Calculated properties

CoSrZn3 (Pm-3m, cubic) / DFT (r2SCAN) / unscreened free-carrier plasma energy ħω_p 3.45 eV / energy of the lowest plasmon mode 12.46 eV / LSPR quality factor −ε′/ε″ (λ = 633 nm) 0.15 / solar absorptance of an opaque sample 50 % / fraction of daylight transmitted by a 10-nm-thick film 36 % / avg. Im ε_inter for λ from 800 to 2500 nm 17
Ge2SbTi5 (I4/mcm, tetragonal) / DFT (r2SCAN) / unscreened free-carrier plasma energy ħω_p 2.48 eV / smallest principal value of unscreened ħω_p 2.32 eV / energy of the lowest plasmon mode 18.06 eV / solar absorptance of an opaque sample 48 % / fraction of daylight transmitted by a 10-nm-thick film 28 % / width of the photon-energy range with hyperbolic dispersion 0.00 eV
Ruddlesden-Popper IrO4Sr2 / DFT (r2SCAN) / unscreened free-carrier plasma energy ħω_p 2.33 eV / smallest principal value of unscreened ħω_p 0.20 eV / energy of the lowest plasmon mode 1.22 eV / photon-energy span of the clear window above the plasmon 0.69 eV / solar absorptance of an opaque sample 74 % / fraction of daylight transmitted by a 10-nm-thick film 69 %
IrRhZr2 (Cmcm, orthorhombic) / DFT (r2SCAN) / unscreened free-carrier plasma energy ħω_p 4.07 eV / smallest principal value of unscreened ħω_p 2.43 eV / energy of the lowest plasmon mode 13.02 eV / solar absorptance of an opaque sample 44 % / fraction of daylight transmitted by a 10-nm-thick film 23 % / width of the photon-energy range with hyperbolic dispersion 0.00 eV
AsB2InNb4 (P-6m2, hexagonal) / DFT (r2SCAN) / unscreened free-carrier plasma energy ħω_p 2.10 eV / energy of the lowest plasmon mode 19.49 eV / solar absorptance of an opaque sample 48 % / fraction of daylight transmitted by a 10-nm-thick film 23 % / width of the photon-energy range with hyperbolic dispersion 0.00 eV / avg. Im ε_inter for λ from 800 to 2500 nm 35
GaMg9Sn2 (P4/mmm, tetragonal) / DFT (r2SCAN) / unscreened free-carrier plasma energy ħω_p 6.61 eV / smallest principal value of unscreened ħω_p 6.33 eV / energy of the lowest plasmon mode 12.36 eV / LSPR quality factor −ε′/ε″ (λ = 633 nm) 0.58 / solar absorptance of an opaque sample 26 % / fraction of daylight transmitted by a 10-nm-thick film 12 %
Ca2MgGa6 (P-3m1) / DFT (r2SCAN) / unscreened free-carrier plasma energy ħω_p 4.93 eV / smallest principal value of unscreened ħω_p 3.74 eV / energy of the lowest plasmon mode 13.01 eV / LSPR quality factor −ε′/ε″ (λ = 633 nm) 0.45 / solar absorptance of an opaque sample 30 % / fraction of daylight transmitted by a 10-nm-thick film 20 %
B2Mg2Rh5Ta (P4/mbm, tetragonal) / DFT (r2SCAN) / unscreened free-carrier plasma energy ħω_p 2.94 eV / smallest principal value of unscreened ħω_p 2.73 eV / energy of the lowest plasmon mode 16.99 eV / solar absorptance of an opaque sample 48 % / fraction of daylight transmitted by a 10-nm-thick film 26 % / width of the photon-energy range with hyperbolic dispersion 0.00 eV